Calculated properties

r2SCAN+D3(BJ) run on Bi2Te2Se (space group Cm) finished: mean bond length at the Te site for 3-fold coordination = 3.080 angstrom, mean bond length at the Se site for 3-fold coordination = 3.003 angstrom
r2SCAN+D3(BJ) run on InSb3STe5 (space group Cm, No. 8) finished: mean bond length at the Te site for 3-fold coordination = 2.977 angstrom
r2SCAN meta-GGA run on K2CdThTe3S (space group Pm, No. 6) finished: mean bond length at the Te site for 3-fold coordination = 3.083 angstrom, mean bond length at the S site for 3-fold coordination = 2.910 angstrom
r2SCAN meta-GGA run on FrRbAg2TeSe (space group C2/m, No. 12) finished: mean bond length at the Te site for 3-fold coordination = 2.785 angstrom, mean bond length at the Se site for 3-fold coordination = 2.655 angstrom
r2SCAN+rVV10 run on W4S2TeSe5 (space group Cm, No. 8) finished: mean bond length at the Te site for 3-fold coordination = 2.699 angstrom, mean bond length at the Se site for 3-fold coordination = 2.529 angstrom
r2SCAN+D3(BJ) run on InSb3STe2Se3 (space group Cm, No. 8) finished: mean bond length at the Te site for 3-fold coordination = 2.935 angstrom, mean bond length at the Se site for 3-fold coordination = 2.807 angstrom
r2SCAN meta-GGA run on FrAgCu2Te2 (space group C2/m) finished: mean bond length at the Te site for 3-fold coordination = 2.542 angstrom
HSE06 hybrid DFT run on SbGa3Se4Te2 (space group Cm, No. 8) finished: mean bond length at the Te site for 3-fold coordination = 2.733 angstrom
r2SCAN meta-GGA run on La2TeSeO6F2 (space group P1, No. 1) finished: mean bond length at the Te site for 3-fold coordination = 1.871 angstrom
r2SCAN+D3(BJ) run on In3TeS2 (space group C2/m, No. 12) finished: mean bond length at the Te site for 3-fold coordination = 2.823 angstrom, mean bond length at the S site for 3-fold coordination = 2.536 angstrom
HSE06 hybrid DFT run on Lu4Te3S3 (space group Pm, No. 6) finished: mean bond length at the Te site for 3-fold coordination = 2.984 angstrom, mean bond length at the S site for 3-fold coordination = 2.688 angstrom
r2SCAN meta-GGA run on GaAlSTe2 (space group Cc, No. 9) finished: mean bond length at the Te site for 3-fold coordination = 2.661 angstrom